First-principles data

With r2SCAN+rVV10, we obtain for monoclinic BaAs2F8 [C2/m, no. 12] an elastic stiffness constant C11 of 56.6 GPa, an elastic stiffness constant C12 of 19.2 GPa, an elastic stiffness constant C13 of 21.8 GPa, an elastic stiffness constant C22 of 76.9 GPa, an elastic stiffness constant C23 of 16.9 GPa and an elastic stiffness constant C33 of 47.0 GPa.

With r2SCAN meta-GGA, we obtain for hexagonal Ti3NiIr2Ga3 [P-62m, no. 189] an elastic stiffness constant C11 of 327 GPa, an elastic stiffness constant C12 of 144 GPa, an elastic stiffness constant C13 of 121 GPa, an elastic stiffness constant C33 of 281 GPa and an elastic stiffness constant C44 of 105 GPa.

With r2SCAN meta-GGA, we obtain for orthorhombic magnesium thioaluminate [Pnma, no. 62] an elastic stiffness constant C11 of 110 GPa, an elastic stiffness constant C12 of 44.3 GPa, an elastic stiffness constant C13 of 37.6 GPa, an elastic stiffness constant C22 of 124 GPa, an elastic stiffness constant C23 of 38.3 GPa and an elastic stiffness constant C33 of 178 GPa.

Calculations on orthorhombic Sr2InAlO5 [Cmc21, no. 36] with r2SCAN meta-GGA yield an elastic stiffness constant C44 of 60.2 GPa, an elastic stiffness constant C55 of 60.0 GPa and an elastic stiffness constant C66 of 72.1 GPa.

Calculations on orthorhombic MgCoBO4 [Pnma, no. 62] with r2SCAN+U yield an elastic stiffness constant C44 of 164 GPa, an elastic stiffness constant C55 of 120 GPa and an elastic stiffness constant C66 of 93.7 GPa.

With r2SCAN meta-GGA, we obtain for monoclinic In2Ga4Sn3 [C2/m, no. 12] an elastic stiffness constant C46 of -6.7 GPa.

Calculations on orthorhombic Sn4BiSb [Pmmm, no. 47] with r2SCAN+rVV10 yield an elastic stiffness constant C11 of 147 GPa, an elastic stiffness constant C12 of 11.1 GPa, an elastic stiffness constant C13 of 8.8 GPa, an elastic stiffness constant C22 of 95.7 GPa, an elastic stiffness constant C23 of 65.7 GPa and an elastic stiffness constant C33 of 89.0 GPa.

With r2SCAN+rVV10, we obtain for monoclinic RbCrP2Se3S4 [C2, no. 5] an elastic stiffness constant C46 of 1.0 GPa.

With r2SCAN meta-GGA, we obtain for tetragonal CaAu2Zn6 [P4/mmm, no. 123] an elastic stiffness constant C11 of 119 GPa, an elastic stiffness constant C12 of 47.3 GPa, an elastic stiffness constant C13 of 81.4 GPa, an elastic stiffness constant C33 of 114 GPa, an elastic stiffness constant C44 of 40.3 GPa and an elastic stiffness constant C66 of 21.6 GPa.

With r2SCAN meta-GGA, we obtain for orthorhombic EuAuIn [Pnma, no. 62] an elastic stiffness constant C11 of 90.0 GPa, an elastic stiffness constant C12 of 36.4 GPa, an elastic stiffness constant C13 of 45.9 GPa, an elastic stiffness constant C22 of 103 GPa, an elastic stiffness constant C23 of 62.1 GPa and an elastic stiffness constant C33 of 89.4 GPa.

Calculations on Y2Bi2O7 [P21] with r2SCAN meta-GGA yield an elastic stiffness constant C11 of 162 GPa, an elastic stiffness constant C12 of 68.7 GPa, an elastic stiffness constant C13 of 76.3 GPa, an elastic stiffness constant C22 of 184 GPa, an elastic stiffness constant C23 of 80.3 GPa and an elastic stiffness constant C33 of 181 GPa.

With r2SCAN+rVV10, we obtain for monoclinic RbAlS3 [Cc, no. 9] an elastic stiffness constant C11 of 21.7 GPa, an elastic stiffness constant C12 of 15.9 GPa, an elastic stiffness constant C13 of 11.3 GPa, an elastic stiffness constant C22 of 31.7 GPa, an elastic stiffness constant C23 of 11.4 GPa and an elastic stiffness constant C33 of 64.5 GPa.

Calculations on hexagonal Ti2RhPdGa2 [P-6m2, no. 187] with r2SCAN meta-GGA yield an elastic stiffness constant C11 of 288 GPa, an elastic stiffness constant C12 of 146 GPa, an elastic stiffness constant C13 of 99.7 GPa, an elastic stiffness constant C33 of 238 GPa and an elastic stiffness constant C44 of 25.5 GPa.

With r2SCAN+U, we obtain for monoclinic manganic phosphate [C2/c, no. 15] an elastic stiffness constant C11 of 259 GPa, an elastic stiffness constant C12 of 77.4 GPa, an elastic stiffness constant C13 of 78.6 GPa, an elastic stiffness constant C22 of 159 GPa, an elastic stiffness constant C23 of 38.0 GPa and an elastic stiffness constant C33 of 135 GPa.

Calculations on zinc blende indium(III) arsenide with r2SCAN+rVV10 yield an elastic stiffness constant C11 of 84.5 GPa, an elastic stiffness constant C12 of 47.8 GPa and an elastic stiffness constant C44 of 38.5 GPa. In experiments on it, the C11 is 83.29 GPa (zincblende, 298 K, n-type, ultrasound), the C12 is 45.4 GPa (cubic, single crystal, 298 K) and the C44 is 39.59 GPa (single crystal, 293 K).

Calculations on Ba4Ag3Au [Pm] with r2SCAN meta-GGA yield an elastic stiffness constant C46 of -0.1 GPa.